{"formula": "BaSr2ZnSi2O8", "sg": "#164", "xc": "GGA-PBEsol", "minimum optical phonon frequency ω_min at the Γ point (imaginary modes negative) [cm^-1]": -38.68, "relative permittivity εr (electronic contribution, averaged over directions)": 3.564, "mean long-wavelength refractive index": 1.888, "optical anisotropy Δn (ne − no)": 0.050}
{"formula": "InSi2HS", "sg": "P3m1", "xc": "r²SCAN+rVV10", "me* [m_0]": 0.28}
{"formula": "Zr2CSb", "sg": "#194", "xc": "BLYP", "DOS near EF (about ±0.2 eV) [states/eV per atom]": 0.581}
{"formula": "CuCd2InSe4", "sg": "#8", "case": "+2% biaxial strain parallel to (010)", "xc": "LDA", "average volume per atom [Å³ per atom]": 26.0}
{"formula": "AcSBr", "sg": "#129", "case": "+2.4% strain applied along the [001] axis", "xc": "r²SCAN", "lattice constant a [angstrom]": 5.102, "unit-cell parameter c [angstrom]": 7.515, "crystal density [g/cm³]": 5.754, "average nearest-neighbor distance [angstrom]": 3.112, "shortest S–X distance (X in the first shell) [angstrom]": 2.975, "longest S–neighbour distance in the first coordination sphere [angstrom]": 2.975}
{"formula": "TaNbW2Mo8", "sg": "#2", "case": "+2.4% biaxial strain parallel to (100)", "xc": "GGA-PBEsol", "remark": "doubtful", "E(ε) − E(0) [meV/atom]": 23.63}
{"formula": "CaAuInGa", "sg": "#12", "case": "at p = 1.5 GPa", "xc": "HSE06", "average volume per atom [Å³ per atom]": 21.3}
{"formula": "RhPt2Sn2", "sg": "#164", "xc": "r²SCAN+SOC", "ΔHf [eV/atom]": -0.32}
{"formula": "Ti2Se", "sg": "#194", "case": "-3.6% biaxial strain parallel to (0001)", "xc": "HSE06", "computed VBM–CBM gap [eV]": 0.00}
{"formula": "Mg3HgS3Se", "sg": "#8", "xc": "GGA-PBEsol", "shear sound speed (polycrystalline) [km s⁻¹]": 2.038, "θD^el [K]": 236.9}
{"formula": "MgTiF6 (magnesium hexafluorotitanate)", "sg": "#225", "xc": "HSE06+BSE", "lowest direct exciton binding energy [eV]": 3.594, "lowest optically allowed excitonic transition energy [eV]": 4.586, "n at 589 nm including e–h interaction": 1.565}
{"formula": "HfMo3Zr2C2N4", "sg": "#38", "xc": "GGA-PBEsol", "DOS near EF (about ±0.4 eV) [states/eV per atom]": 0.510, "frequency of the highest optical mode at Γ in the computed cell [cm^-1]": 710.8}
{"formula": "La2TaNb3Rh4", "sg": "C222", "xc": "GGA-PBEsol", "DOS near EF (about ±0.2 eV) [states/eV per atom]": 0.643, "polycrystalline shear modulus in the Voigt-Reuss-Hill approximation [GPa]": 46.51, "Hill Young's modulus EH [GPa]": 125.5, "Poisson's ratio from the Hill-averaged bulk and shear moduli": 0.349, "longitudinal wave velocity of the polycrystalline aggregate [km s⁻¹]": 4.641, "shear sound speed (polycrystalline) [km s⁻¹]": 2.234}
{"formula": "In5NP2As2", "sg": "#160", "case": "-1.6% biaxial strain parallel to (0001)", "xc": "r²SCAN", "average volume per atom [Å³ per atom]": 24.1}
{"formula": "Al5P4Sb", "sg": "#160", "case": "-0.5% biaxial strain parallel to (0001)", "xc": "GGA-PBEsol", "computed VBM–CBM gap [eV]": 0.00}
{"formula": "Al4PAs3", "sg": "P-4m2", "xc": "LDA", "polycrystalline shear modulus in the Voigt-Reuss-Hill approximation [GPa]": 43.13, "Hill Young's modulus EH [GPa]": 109.4, "stiffness matrix element C11 [GPa]": 145.1, "stiffness matrix element C12 [GPa]": 32.06, "stiffness matrix element C13 [GPa]": 59.35}
{"formula": "AuSn2", "sg": "#58", "case": "+4.5% biaxial strain parallel to (010)", "xc": "r²SCAN", "lattice constant a [angstrom]": 5.688, "unit cell dimension b [angstrom]": 6.553, "unit-cell parameter c [angstrom]": 4.186, "crystal density [g/cm³]": 9.247, "average nearest-neighbor distance [angstrom]": 2.753, "shortest Au–X distance (X in the first shell) [angstrom]": 2.753, "measured": "unstrained AuSn2 (ε, orthorhombic, Pbca): density 10.07 g/cm³"}
{"formula": "H3SBr", "sg": "#160", "xc": "HSE06+D3", "average volume per atom [Å³ per atom]": 15.8}
{"formula": "Hg4Se2STe", "sg": "#6", "case": "lattice fixed to that of Cd4Se2STe", "xc": "GGA-PBEsol", "remark": "without LO-TO splitting", "highest-frequency Γ mode without LO–TO splitting [cm^-1]": 252}
{"formula": "Zn4As2IBr", "sg": "#82", "xc": "HSEsol", "computed VBM–CBM gap [eV]": 2.05}
{"formula": "ZnGe2O5", "sg": "#15", "xc": "SevenNet-0 (machine-learned potential)", "incompressibility [GPa]": 145}
{"formula": "Y2Ir3Cu", "sg": "R-3m", "xc": "LDA", "ΔHf [eV/atom]": -0.68}
{"formula": "AgCuIn2Se4", "sg": "I-4", "case": "at 4 GPa", "xc": "r²SCAN+SOC", "average volume per atom [Å³ per atom]": 24.7}
{"formula": "Hf2RhGa", "sg": "#123", "xc": "r²SCAN+SOC", "average volume per atom [Å³ per atom]": 17.7}